According to r²SCAN+rVV10, Y₂Br₃Cl₃ (space group R3) has a calculated Eg of 4.6 eV.
At the r²SCAN+rVV10 level, Cu₂MgGeSe₄ (space group I4̄) shows a calculated Eg of 0.5 eV.
According to HSE06 hybrid DFT, Li₂Be(CN₂)₂ (space group P4₂/mcm) has a calculated Eg of 5.3 eV.
According to r2SCAN meta-GGA, NaZn₂ReN₄ (space group P1̄) has a calculated Eg of 2.3 eV.
According to HSE06 hybrid DFT, Li₃CuNb₄O₈ (space group P6₃/mmc) has a calculated Eg of 2.4 eV.
At the r²SCAN+rVV10 level, La₃Ga (space group Pm3̄m) shows a calculated Eg of 0.0 eV. When it is measured, the band gap is 0 eV (Cu3Au type, a metal, no gap).
At the HSE06 hybrid DFT level, Pb₂ZnTeO₆ (space group Fm3̄m) shows a calculated Eg of 2.9 eV.
At the HSE06 hybrid DFT level, CsBi₂ClF₆ (space group P3̄m1) shows a calculated Eg of 5.9 eV.